First-principles data

Formula & Case & Method & Remark & Average formation energy per adsorbate with respect to H$_2$ gas, 24.0 adsorbates/nm² [eV] \\
\hline
H adlayer on the Al-terminated Ni$_2$Al$_3$(10$\bar{1}$1) surface & supercell area of 1.21 nm² & r²SCAN+rVV10//rev-vdW-DF2 & not checked against measurements; the surface itself rearranges; at best metastable in rev-vdW-DF2 & -0.05 \\